According to transition-state theory on RPBE//r²SCAN+rVV10, the etch step (*O)2Si(OH)2 + H2O(g) → (*O)Si(OH)3 + *OH (H2O breaking the Si-O back bond; once the site has reacted with 1 H2O) on α-quartz SiO2(10-10) with 7.6 × 10¹⁴ vicinal silanols cm⁻² (lateral cell size: 1.31 nm²) (remark: r2SCAN+rVV10 missed its lab check on barriers; a higher saddle may lie on the way) has a log10 of the rate of crossing the barrier in s⁻¹ (from the gas at 1 Torr, per free site, 25 °C) of -25.8, a log10 of the rate of crossing the barrier in s⁻¹ (from the gas at 1 Torr, per free site, 250 °C) of -14.0, a log10 of the rate of crossing the barrier in s⁻¹ (from the gas at 1 Torr, per free site, 600 °C) of -7.7, a log10 of the rate constant of crossing the barrier in s⁻¹ (from the adsorbed state, 25 °C) of -19.2 and a log10 of the rate constant of crossing the barrier in s⁻¹ (from the adsorbed state, 250 °C) of -5.8. According to transition-state theory on rev-vdW-DF2//r²SCAN+rVV10, the ligand transfer F* + SiCl4 → Cl* + SiFCl3, which hands Cl to a top Al atom (originally bonded to 2 O and 2 F; already with 1 Cl in place of as many F) on fluorinated α-Al2O3 (0001) surface with an F coverage of 10.2 nm⁻² (in-plane supercell area: 1.37 nm2) (remark: r2SCAN+rVV10 missed its lab check on barriers; a lower path may exist; the products lie above the transition state; the starting surface has a lower form) has a log10 of the rate of crossing the barrier in s⁻¹ (from the gas at 1 Torr, per free site, 150 °C) of -17.0, a log10 of the rate of crossing the barrier in s⁻¹ (from the gas at 1 Torr, per free site, 250 °C) of -13.6, a log10 of the rate of crossing the barrier in s⁻¹ (from the gas at 1 Torr, per free site, 350 °C) of -11.2, a log10 of the rate constant of crossing the barrier in s⁻¹ (from the adsorbed state, 150 °C) of -8.2, a log10 of the rate constant of crossing the barrier in s⁻¹ (from the adsorbed state, 250 °C) of -4.5 and a log10 of the rate constant of crossing the barrier in s⁻¹ (from the adsorbed state, 350 °C) of -1.9. According to transition-state theory on HSE06-D3(BJ)//r²SCAN+rVV10 with a ωB97M-V cluster correction, the etch step (*Ge)(*GeH)2Ge• + C2F6(g) → (*Ge)(*GeH)2GeF + CF3(CF2)(g) (the dangling bond taking F from C2F6) on Ge(110):H (1 H per top Ge) (lateral cell size: 1.36 nm²) (remark: r2SCAN+rVV10 missed its lab check on barriers; semilocal DFT tends to lower or remove radicals' barriers) has a log10 of the rate of crossing the barrier in s⁻¹ (from the gas at 1 Torr, per free site, 25 °C) of -24.4, a log10 of the rate of crossing the barrier in s⁻¹ (from the gas at 1 Torr, per free site, 250 °C) of -12.9, a log10 of the rate of crossing the barrier in s⁻¹ (from the gas at 1 Torr, per free site, 600 °C) of -6.6, a log10 of the rate constant of crossing the barrier in s⁻¹ (from the adsorbed state, 25 °C) of -15.6 and a log10 of the rate constant of crossing the barrier in s⁻¹ (from the adsorbed state, 250 °C) of -3.3. At the transition-state theory on HSE06-D3(BJ)//r²SCAN+rVV10 with a ωB97M-V cluster correction level, the etch step (*N)2(*NH)SiCl + H2O(g) → (*N)(*NH)SiCl(OH) + *NH (H2O breaking the Si-N back bond (to *N)) on β-Si3N4(0001) with 6.0 Cl and 6.0 NH per nm² (1.50 nm² cell) (remark: r2SCAN+rVV10 missed its lab check on barriers) shows a log10 of the rate of crossing the barrier in s⁻¹ (from the gas at 1 Torr, per free site, 25 °C) of -37.0, a log10 of the rate of crossing the barrier in s⁻¹ (from the gas at 1 Torr, per free site, 250 °C) of -20.4, a log10 of the rate of crossing the barrier in s⁻¹ (from the gas at 1 Torr, per free site, 600 °C) of -11.4 and a log10 of the rate constant of crossing the barrier in s⁻¹ (from the adsorbed state, 25 °C) of -30.9. At the transition-state theory on HSE06-D3(BJ)//r²SCAN+rVV10 with a ωB97M-V cluster correction level, the etch step (*Si)2SiCl2 + HCl(g) → (*Si)SiCl3 + *SiH (HCl breaking the Si-Si back bond; once the site has reacted with 1 Cl2) on chlorine-passivated Si0.5Ge0.5(100)-2×1 surface with a single Cl bonded to every dimer atom (initial d(Si–Cl) = 2.04 and 2.06 Å, d(Si–Si) = 2.33 and 2.33 Å at the reacting Si, 2.33 Å bond cleaved, 1.22 nm² supercell) (remark: r2SCAN+rVV10 missed its lab check on barriers; includes the strain of a crowded layer; one random arrangement of the alloy) shows a log10 of the rate of crossing the barrier in s⁻¹ (from the gas at 1 Torr, per free site, 25 °C) of -29.7, a log10 of the rate of crossing the barrier in s⁻¹ (from the gas at 1 Torr, per free site, 250 °C) of -15.9, a log10 of the rate of crossing the barrier in s⁻¹ (from the gas at 1 Torr, per free site, 600 °C) of -8.5, a log10 of the rate constant of crossing the barrier in s⁻¹ (from the adsorbed state, 25 °C) of -23.3 and a log10 of the rate constant of crossing the barrier in s⁻¹ (from the adsorbed state, 250 °C) of -8.6.